Computed values

| formula | space group | case | method | result |
|---|---|---|---|---|
| cubic BaFeO3 | Pm-3m | at 6 GPa | PET-OMat-S (machine-learned potential) | lowest q = 0 optical phonon frequency ν_opt (minus sign if imaginary) 182.7 cm-1 |
| scandium(III) iodide (ScI3) | R-3 | under biaxial strain of +1.5% in the (0001) plane | r2SCAN+D3(BJ) | lowest q = 0 optical phonon frequency ν_opt (minus sign if imaginary) 43.43 cm-1 |
| NbPtRu2 | P4/mmm | [100]–[001] shear strain: +2.25% | PBEsol | lowest q = 0 optical phonon frequency ν_opt (minus sign if imaginary) 130.6 cm-1 |
| GST-124 (GeSb2Te4) | R3m | +2% axial strain in the [11-20] direction | rVV10 | lowest q = 0 optical phonon frequency ν_opt (minus sign if imaginary) 31.29 cm-1 |
| HfInIr2 | I4/mmm | - | PBEsol | lowest q = 0 optical phonon frequency ν_opt (minus sign if imaginary) 119.3 cm-1; phonon-limited basal-plane resistivity at 300 K 29.83 μΩ cm; e-ph resistivity at 300 K (I ∥ c) 2.959 μΩ cm; electron-phonon coupling parameter 0.167; electron mean free path λ (300 K) 23.00 nm |
| Al3NPSb | P3m1 | - | PET-MAD-S 1.6 (machine-learned potential) | lowest q = 0 optical phonon frequency ν_opt (minus sign if imaginary) 60.08 cm-1 |
| SeSr6Te5 | C2/m | - | r2SCAN | lowest q = 0 optical phonon frequency ν_opt (minus sign if imaginary) 66.15 cm-1; lattice thermal conductivity (κ_xx + κ_yy + κ_zz)/3 at 300 K 5.290 W m-1 K-1; directionally averaged lattice thermal conductivity at 300 K without isotope scattering 5.397 W m-1 K-1 |
| ordered Sc0.75Ga0.25N | I4/mmm | - | PBEsol | lowest q = 0 optical phonon frequency ν_opt (minus sign if imaginary) 92.65 cm-1 |